Calculated properties

According to r2SCAN, Mg5MnSe6 (space group C2/m) has a bulk modulus of 67 GPa.
At the r2SCAN level, Ca2InGaF8 (space group P2/m) shows a bulk modulus of 54 GPa.
At the r2SCAN level, Ba5(BO3)3(CN) (space group C2221) shows a bulk modulus of 66 GPa.
According to r2SCAN+rVV10, Sr2CaN (space group Immm) has a bulk modulus of 25 GPa.
At the r2SCAN level, Sr2RhHfO6 (space group Fm-3m) shows a bulk modulus of 182 GPa.
According to r2SCAN, La3Rh9B2As (space group P-3m1) has a bulk modulus of 162 GPa.
According to r2SCAN, NbMoGa (space group I4mm) has a bulk modulus of 192 GPa.
At the r2SCAN level, Hf4Al11Si (space group Pmmm) shows a bulk modulus of 115 GPa.
At the r2SCAN+rVV10 level, (C4H8N10)Cl2·2H2O (space group P-1) shows a bulk modulus of 19 GPa.
According to r2SCAN, ScZr5P6 (space group C2/m) has a bulk modulus of 135 GPa.
At the r2SCAN level, SrPdAu4 (space group P-6m2) shows a bulk modulus of 110 GPa.
At the r2SCAN+rVV10 level, Sc6GaTe5 (space group C2/m) shows a bulk modulus of 67 GPa.